[r2SCAN+rVV10] cubic RbF(100) on tetragonal Si₃Ge(110) [diamond structure (100)]: work of separation = 0.487 J/m², minimum distance across the interface d_min = 1.82 Å, interfacial dipole shift = -4.09 eV